DFT results

crystal & symmetry & case & theory & remark & ionization potential (IP) [eV] \\
\hline
MnNbO4 & C2/m & (100) surface, ending in O over Nb, from the bulk band edges & r²SCAN+U & - & 8.13 \\
Zn3Mn3O8(11-1) & C2/m & outermost layer Mn2O4, subsurface Zn, from the bulk band edges & r2SCAN meta-GGA & - & 5.54 \\
NaCdSb(100) & Pnma & outermost layer Na, subsurface Cd, from the bulk band edges & r²SCAN+rVV10 & - & 3.12 \\
YZnAsO(102) & P4/nmm & outermost layer ZnO, subsurface As, from the bulk band edges & HSE06 hybrid DFT & - & 4.36 \\
Cu2FeSnSe4 & I-42m & (110) surface, ending in FeSnSe2 over Se, from the bulk band edges & r2SCAN meta-GGA & - & 5.40 \\
AlCr5Se8(100) & F-43m & outermost layer a half-occupied layer of Cr, subsurface 2 Se, from the bulk band edges & r2SCAN meta-GGA & - & 4.98 \\
Sr2ZnF6(010) & Cmce & outermost layer F, subsurface Zn, from the bulk band edges & HSE06 hybrid DFT & - & 8.31 \\
Cu2AlBS4(102) & I-4 & outermost layer S, subsurface Cu2AlBS2, from the bulk band edges & HSE06 hybrid DFT & - & 6.33 \\
YAl3C3(0001) & P6_3/mmc & outermost layer a half-occupied layer of Y, subsurface C, from the bulk band edges & HSE06 hybrid DFT & - & 1.92 \\
Tl4S3(010) & P2_1/c & outermost layer a half-occupied layer of Tl, subsurface S, from the bulk band edges & r²SCAN+rVV10 & - & 4.62 \\
SrAl2S4 (strontium thioaluminate) & Fddd & (001) slab, outermost layer a half-occupied layer of Sr, subsurface S, from the bulk band edges & r2SCAN meta-GGA & - & 4.75 \\
BaSbF5(100) & Pbcm & outermost layer 2 F, subsurface Sb, from the bulk band edges & r2SCAN meta-GGA & - & 7.36 \\
BaSr2MgSi2O8(10-10) & P-3m1 & outermost layer a half-occupied layer of BaMg, subsurface 2 O and SrSiO2, from the bulk band edges & HSE06 hybrid DFT & - & 5.04 \\
chalcopyrite magnesium silicon arsenide(101) & - & outermost layer a half-occupied layer of As, subsurface Mg, from the bulk band edges & r2SCAN meta-GGA & - & 4.79 \\
KLi2BO3(100) & Pnma & outermost layer K, subsurface O, from the bulk band edges & r2SCAN meta-GGA & - & 4.75 \\
9R-barium manganese trioxide(01-12) & - & outermost layer a half-occupied layer of O, subsurface Ba, from the bulk band edges & HSE06 hybrid DFT & - & 5.77 \\
NaNd2OsO6(001) & P2_1/c & outermost layer a half-occupied layer of Nd, subsurface O, O, O, NaOs, O, O, O, 2 Nd and O, from the bulk band edges & HSE06 hybrid DFT & 4f levels left out & 3.60 \\
MgHg4Te5(1110) & I-4m2 & outermost layer MgHg4Te5, subsurface MgHg4Te5, from the bulk band edges & HSE06 hybrid DFT & - & 5.40 \\
δ1-lithium zinc orthophosphate(100) & - & outermost layer LiZnO2, subsurface O, from the bulk band edges & HSE06 hybrid DFT & - & 8.07 \\
polar orthorhombic hafnium(IV) oxide(100) & Pca2_1 & outermost layer O, subsurface O and Hf, from the bulk band edges & HSE06 hybrid DFT & - & 8.75 \\
SrMgF4 (strontium magnesium tetrafluoride) & Cmcm & (001) slab, outermost layer a half-occupied layer of F, subsurface SrMgF, from the bulk band edges & r2SCAN meta-GGA & - & 8.48 \\
Ag2HfTe3(40-1) & C2/m & outermost layer Te, subsurface a half-occupied layer of Ag and Te, from the bulk band edges & HSE06 hybrid DFT & - & 5.15 \\
LiYW2O8 (lithium yttrium double tungstate) & P2/c & (011) slab, outermost layer a half-occupied layer of Li2O2, subsurface O, from the bulk band edges & HSE06 hybrid DFT & - & 8.77 \\
YCu7O12(211) & Im-3 & outermost layer O, subsurface YCu (out of YCu3), O, O and O, from the bulk band edges & r2SCAN meta-GGA & - & 6.03 \\